Ag₃AuSe₂ (R32, #155), (10-10) face, 6.3 Å film
functional: DFT-HSE06
ionization energy: 6.07 eV

rhombohedral perovskite CuLaO₃, Mn incorporated on the Cu sublattice (Mn_Cu), 1 in 8
functional: DFT-HSE06
electronic density of states near the Fermi level (within about 0.4 eV): 0.041 states/eV per atom
spin polarization P close to the Fermi level: 98.74 %
total magnetization of the cell: 2 μ_B
maximum local spin moment: 2.953 μ_B